DFT results

- vacant O site near the interface of SiO2 on the (001) surface of Si0.75Ge0.25 strained to Si, 0.9 Å into the Si0.75Ge0.25 from interface 1, total charge 0, reaction: among the atoms of Si-Si + NH3, a step that breaks N-H and forms Si-H: RPBE (remark: one path at one site in one model; a more direct path may be much lower; not checked against measurements) relative energy of the transition state (zero: separated neutral site and NH3 gas molecule) 1.13 eV